| compound | symmetry | theory | remark | K_0 [GPa] |
|---|---|---|---|---|
| trigonal Hf₂ZrTaFe₈ | P3m1 | SevenNet-0 (machine-learned potential) | - | 147 |
| orthorhombic CsNa₂F₃ | Immm | SevenNet-l3i5 (machine-learned potential) | - | 29 |
| rhombohedral SnGe₃Si₃ | R3m | r²SCAN | - | 74 |
| cubic LaPo | Fm3̄m | rev-vdW-DF2 | - | 52 |
| KAgInCl6 | C2 | PBEsol | - | 15 |
| rhombohedral W₂PtAl₃ | R3̄m | MACE-MPA-0 (machine-learned potential) | - | 275 |
| orthorhombic ordered Cd₀.₂₅Hg₀.₇₅Te | Pmn2₁ | PET-MAD-S 1.6 (machine-learned potential) | - | 39 |
| cubic Ba₄O₃ | P4̄3m | PBEsol | - | 35 |
| tetragonal SrMgPt₂Sn | I4̄m2 | PBEsol | - | 91 |
| Zr2PdGe2 | P4/mbm | PBEsol | - | 152 |
| MgZnGeO4 | Imma | rigid-ion Morse (force field) | - | 177 |
| tetragonal Fe₄Ni₃Pt₃Cu₂ | I4/mmm | SevenNet-0 (machine-learned potential) | doubtful: it relaxed to a cell whose proportions differ from the given one's by over 8% | 133 |